Calculated properties

Within SevenNet-0 (machine-learned potential), Nb$_{3}$Zn (Pm$\bar{3}$n) is found to have a formation energy per atom of 0.02 eV atom⁻¹.